{"compound": "Cl at the Σ13 (510)[001] symmetric tilt grain boundary in fcc Cu", "system": "most open Cu substitutional site, solute coverage 1/0.98 nm⁻²", "method": "DFT (r2SCAN)", "remark": "this method missed its lab check", "segregation energy from a substitutional site in bulk Cu (negative if bound) [eV]": -1.25}